First-principles data

Crystal; Symmetry; System; Functional; non-dissociative CH4 adsorption energy with the r2SCAN functional [eV]
Bi2Ru2O7; Fd-3m; (111) surface; r²SCAN; -0.25
(100) K2TeSe3 surface; P21/c; -; r²SCAN; -0.09
(100) Nb4Ba3O12 surface; Im-3m; -; r²SCAN; -0.20
(10-12) AgBaP surface; P63/mmc; -; r²SCAN; -0.17